Al5BN3As3 (#156), point defect Te_As (site 3 of 3), 1 out of 12; DFT-r2SCAN; lattice parameter along the a axis: 3.391 Å; unit-cell edge length c: 17.65 Å; mean distance between the dopant and its 4 nearest neighbours: 2.645 Å; change in average atomic volume: 0.009 %
PtZn7 (#225); PET-OMAD-S (machine-learned potential); E_f: -0.20 eV atom⁻¹
CsYCdBr6 (#149), neutral point defect Li_i, 27-atom simulation cell, with respect to the elemental phases; DFT-HSE06 (remark: doubtful: it includes the strain energy of another functional's geometry); energy of formation: 0.02 eV
TiTa3V8 (#156); DFT-r2SCAN; mean density of states in a window of roughly ±0.4 eV centred on E_F: 1.219 states/eV per atom
Sc4Cu4Al4InSn3 (#71); DFT-HSE06; calculated energy band gap: 0.00 eV
In3GaP4 (#6), point defect Fe_Ga, 1 out of 4; DFT-PBEsol (remark: doubtful: the moment doesn't fit the electron count, so bands are partly filled on this k-mesh); total magnetization of the cell: 4.807 Bohr magnetons; max. atomic spin moment m_s: 3.174 Bohr magnetons
Th2CuAgAs2O2 (P-4m2); MACE-MPA-0 (machine-learned potential); mean atomic volume: 17.4 Å^3/atom
RbKMg2Bi2 (P4mm); PET-OMAD-S (machine-learned potential); stiffness matrix element C44: 8.86 GPa; ν (Hill average): 0.250; polycrystalline longitudinal elastic wave velocity v_l: 2.674 km s⁻¹; aggregate shear-wave velocity V_S: 1.544 km s⁻¹; Debye temperature (elastic): 157.5 K